DFT results

hafnium aluminum tantalum nitride HfAlTaN<sub>3</sub> (P3m1) by PET-OMat-S (machine-learned potential) → formation energy from the elements -1.25 eV/atom
aluminum indium oxide AlInO<sub>3</sub> (R3c) by LDA → computed electronic band gap 2.45 eV
strontium lead zirconium oxide SrPbZr<sub>2</sub>O<sub>6</sub> (I-42m), +3% biaxial strain in the (001) plane by GGA-PBEsol → atomic volume 14.4 Å^3/atom
Cu2InGaSe4 (I-4), +1% biaxial strain in the (001) plane by GGA-PBE → atomic volume 24.3 Å^3/atom